Simulation summary

amorphous multicomponent oxide with In, Ga and Zn cations in a mole ratio of 2:1:3, In atom (neighbours O at 2.11, 2.14, 2.18, 2.18, 2.43 and 2.58 Å; nearest metal Zn at 3.20 Å; 2.19 Å from the defect) at an O vacancy (charge +2; the missing O was bonded to 3 In and 1 Zn; nearest metals In at 2.2 Å, Zn at 2.4 Å, In at 2.4 Å, In at 2.5 Å and Zn at 2.8 Å) | r2SCAN (remark: not checked against measurements; a learned potential made the glass; without the cell's charged background, about 0.2 eV higher per unit of positive charge; with the core hole its sign may differ) | initial-state In 1s binding energy relative to the average for indium in the defect-free film: 0.65 eV | change in the atom's initial-state In 1s binding energy on introducing the defect: 0.41 eV
InGaZnO4 (amorphous, quench rate = 3 K/ps), In atom (bonded to 4 O and 1 H; to 6 O without the defect; 2.03 Å from the defect) at an O vacancy with one H 3.6 Å away (charge -1; as H on metal; the missing O was bonded to 2 In and 1 Zn; the metals nearest to the vacant site are Zn at 1.4 Å, Ga at 1.5 Å, In at 2.4 Å, Zn at 2.9 Å and Zn at 3.5 Å) | r2SCAN (remark: not checked against measurements; a learned potential made the glass; metals trap two of the electrons, and in HSE06 such forms are almost never as stable as charge +1; without the cell's charged background, about 0.2 eV higher per unit of positive charge; with the core hole its sign may differ) | initial-state In 1s binding energy relative to the average for indium in the defect-free film: 0.28 eV | change in the atom's initial-state In 1s binding energy on introducing the defect: 0.47 eV